* Ga3 In3 P1 Sb5 [#6], +1.6% uniaxial strain parallel to [001]: PET-MAD-S 1.6 (machine-learned potential) E(ε) − E(0) 1.981 meV atom⁻¹, σ_uniaxial (tensile > 0) 1.309 GPa
* hcp Cu, +1.5% (0001) biaxial strain: ADP (force field) E(ε) − E(0) 4.139 meV atom⁻¹, mean biaxial stress (tension positive) 3.662 GPa
* Ir4 Nb3 Ru5 [#47]: PBEsol DOS within ~0.4 eV of EF 0.818 states/eV per atom, Voigt–Reuss–Hill shear modulus 171.7 GPa, VRH Young's modulus 436.8 GPa, ν (Hill average) 0.272, polycrystalline P-wave velocity 6.063 km/s, speed of sound (shear waves, polycrystal) 3.394 km/s
* Cu4 P3 S4 [#2], -0.8% (001) biaxial strain: r2SCAN largest Cu–ligand distance in the first coordination shell 2.934 Å, out-of-plane strain normal to (001) 0.779 %
* Ba4TiRu3O12 [R-3m], at 7.5 GPa: r2SCAN+SOC magnetic moment 0.2 μB/atom
* AgZn2GaSe4 [Pm]: r2SCAN atomic volume 24 Å3/atom
* Ba2 Cr1 Nb1 O6 [#225]: WC (remark: not the ground state) magnetic moment 0.3 μB/atom
* Cd1 Sn4 Te5 [#79]: MS0 DOS within ~0.2 eV of EF 0.123 states/eV per atom